Calculated properties

When tetragonal BaAu₄Ga₄ [I4/m, tetragonal] is calculated with r2SCAN meta-GGA, the total magnetic moment per atom is 0.00 μ_B/atom.

When hexagonal Sr₂Al₃Ge [P-6m2, hexagonal] is calculated with r2SCAN meta-GGA, the total magnetic moment per atom is 0.00 μ_B/atom.